| Compound | Symmetry | System | Functional | Remark | Result |
|---|---|---|---|---|---|
| monoclinic Al7BN8 | No. 8 | tantalum interstitial, an ordered alloy, in the growth that favours it most, with chemical potentials relative to the elements of -0.86 eV for Ta | r²SCAN with HSE06 band edges | a lower state may be missing; the host itself is unstable; the chemical potentials are unsure; not checked against measurements | formation energy with Fermi level at valence band top (charge +1) 2.34 eV; formation energy with Fermi level at valence band top (charge 0) 5.21 eV; formation energy with Fermi level at valence band top (charge -1) 8.35 eV; formation energy with Fermi level at valence band top (charge -2) 13.42 eV |
| diamond-cubic Ge | Fd-3m | Au on Ge's site, at the measured lattice, charge 0, spin 1/2, about Cs symmetry, nucleus: Ge with 4 Ge at 2.44 to 2.45 Å, 4.0 Å from the atom with the most spin, mean of 2 alike | r²SCAN on HSE06 geometries | sensitive to the k-mesh; the isotropic part lacks core polarization | isotropic ⁷³Ge hyperfine coupling a -5.02 MHz; axial ⁷³Ge hyperfine coupling b (A∥ = a + 2b) -1.06 MHz |